When CHCCCHO(ads) → CCCHO(ads) + CH(ads) on Mo(110) is calculated with optB88-vdW//rev-vdW-DF2 (remark: not checked against measurements), the energy of reaction with all species adsorbed separately is -0.47 eV. We ran rev-vdW-DF2 on the reaction Ru(dmpd)* + H* → Ru* + Hdmpd* on Ru(0001) (Hdmpd: 2,4-dimethyl-1,3-pentadiene, dmpd: 2,4-dimethylpentadienyl) (remark: this method puts whole depositions too far uphill) and found that its energy of reaction with all species adsorbed separately is 0.21 eV.